- Lu4 O12 Ti3 (P-1, no. 2): r2SCAN G 93 GPa, Young modulus 239 GPa
- Al1 C1 Hf1 Ta1 (P-6m2, no. 187): r2SCAN G 125 GPa, Young modulus 304 GPa
- Cu1 Ho5 S4 (C2/m, no. 12): r2SCAN G 54 GPa, Young modulus 134 GPa
- Mg3V2O8 (C2/m): r2SCAN G 72 GPa, Young modulus 182 GPa
- Cu1 Mn2 O5 (C2/c, no. 15): r2SCAN+U G 99 GPa, Young modulus 253 GPa
- Cs2Ag2TiTe4 (C222): r2SCAN+rVV10 G 12 GPa, Young modulus 32 GPa
- PrFeGe3 (I4mm): r2SCAN G 51 GPa, Young modulus 127 GPa
- Co4 Mn1 Ti3 (R-3m, no. 166): r2SCAN G 98 GPa, Young modulus 245 GPa
- Al2 I1 Li1 Te3 (Cm, no. 8): r2SCAN+rVV10 G 12 GPa, Young modulus 31 GPa
- Al1 Mg14 Sb1 (P-6m2, no. 187): r2SCAN G 20 GPa, Young modulus 52 GPa
- Al2 C1 N1 O1 Sc1 (P6_3mc, no. 186): r2SCAN G 133 GPa, Young modulus 325 GPa
- Bi2 La5 Rh1 (Pnma, no. 62): r2SCAN+rVV10 G 22 GPa, Young modulus 58 GPa
- As3 Sn4 (R-3m, no. 166): r2SCAN G 34 GPa, Young modulus 84 GPa
- As1 Co24 Fe7 (Pm-3m, no. 221): r2SCAN G 66 GPa, Young modulus 179 GPa
- hexagonal La2O3 (P-3m1, no. 164): r2SCAN G 43 GPa, Young modulus 115 GPa
- N1 O2 Zr6 (Pnnm, no. 58): r2SCAN G 104 GPa, Young modulus 259 GPa
- ordered Ga0.875Al0.125Bi (F-43m, no. 216): r2SCAN G 24 GPa, Young modulus 61 GPa
- ordered Hf0.5Zr1.5N (P-3m1, no. 164): r2SCAN G 80 GPa, Young modulus 206 GPa
- Ag1 Ba6 P2 (P-31m, no. 162): r2SCAN G 5 GPa, Young modulus 14 GPa
- VCl3·6H2O (R-3c, no. 167): r2SCAN+rVV10 G 6 GPa, Young modulus 18 GPa
- Ge1 Mo1 Zr1 (Pnma, no. 62): r2SCAN G 97 GPa, Young modulus 245 GPa
- Pt1 Si2 Zr2 (C2/m, no. 12): r2SCAN G 77 GPa, Young modulus 201 GPa
- Sr2AlO3Br (P21/c): r2SCAN G 17 GPa, Young modulus 47 GPa
- Co1 Fe9 Mn3 (P1, no. 1): r2SCAN G 71 GPa, Young modulus 180 GPa